Computed values

rev-vdW-DF2 run on Al(C2H5)3Cl/IrAl(110) with mixed Al/Ir termination (remark: a bond is so stretched that an adsorbate may be little more than its pieces; some starts fell apart, so it may be short-lived) finished: minimum adsorbate–surface Al–Ir distance = 2.54 Å, shortest bond from adsorbate Al to surface Al = 2.89 Å, minimum adsorbate–surface C–Ir distance = 2.27 Å, minimum adsorbate–surface C–Al distance = 2.46 Å, minimum adsorbate–surface H–Al distance = 1.96 Å, minimum adsorbate–surface Cl–Al distance = 2.61 Å